Calculated properties

| Crystal | Space group | Case | Functional | Remark | Vacuum work function [eV] |
|---|---|---|---|---|---|
| CoO₆ReSr₂ | P2₁/c | (010) slab, 8.3 Å thick | r2SCAN | not the ground state; doubtful | 4.3 |
| P₃Y₂Zr | I4/mmm | (100) slab, 7.7 Å thick | r2SCAN+SOC | - | 3.6 |
| CuTi₂W | P4/mmm | (110) slab, 8.9 Å thick | PBEsol | - | 4.6 |
| MoRu₇ | P-6m2 | (11-20) slab, 5.4 Å thick | HISS | - | 4.5 |
| CuNiV₂ | P4/mmm | (110) slab, 8.8 Å thick | LDA | - | 4.5 |
| CaIrB | C2/m | (100) surface, 10.5 Å film | PBEsol | - | 4.1 |
| Au2Ag3 | R-3m | (0001) surface, 11.8 Å film | r2SCAN+SOC | - | 4.6 |
| GaIn₂Sr₄ | R-3m | (10-11) slab, 14.3 Å thick | HSE06 | - | 2.8 |
| MoNiP₂Sr | I-4m2 | (100) slab, 5.8 Å thick | r2SCAN | - | 3.9 |
| La2Ru2Ga2C | - | (100) film, about 13 Å thick (on the ordered crystal's own axes), with In for the outermost Ga | HSE12s+SOC | - | 3.7 |
| Cr₂Mn₃V | P4/mmm | (101) slab, 8.0 Å thick | LDA | - | 4.4 |
| CCr₂La₂Si₂ | I4/mmm | (100) slab, 4.0 Å thick | r2SCAN | - | 3.2 |
| Ba₂FN | R-3m | (10-10) slab, 10.2 Å thick | r2SCAN+D3(BJ) | - | 1.8 |
| Ga₆PdRu₅ | Immm | (001) slab, 19.1 Å thick | HSE12s | - | 4.7 |
| Au₃Sb₂ | - | (0001)-oriented film, film thickness ~8 Å | PBEsol | doubtful | 4.6 |
| Bi₄Hf₅ | I4/m | (001) slab, 3.8 Å thick | PBEsol | - | 4.2 |
| zirconium monotelluride (ZrTe) | - | neutral vacant Zr site in a sheet, 36-atom host supercell | r2SCAN+D3(BJ)-ATM | doubtful | 3.9 |
| Y3Sn7 | Cmmm | (010) surface, 13.1 Å film | r2SCAN | - | 4.0 |
| Ga₂Mn₃Zn₂ | C2/m | (100) slab, 9.0 Å thick | PBEsol | - | 4.4 |
| MgFe2 | P63/mmc | (10-10) surface, 4.1 Å film | r2SCAN | - | 3.9 |
| BaSr₂Zn₄ | Immm | (100) slab, 4.4 Å thick | r2SCAN+SOC | - | 2.5 |
| GaRh₃ | Pm-3m | (111) slab, 10.9 Å thick | OFR2 | - | 4.9 |
| Nb₅Ru | P4/mmm | (110) slab, 4.5 Å thick | r2SCAN+D3(BJ) | - | 4.3 |
| CaIr₂O₆ | P-31m | (10-11) slab, 9.9 Å thick | PBEsol | - | 5.2 |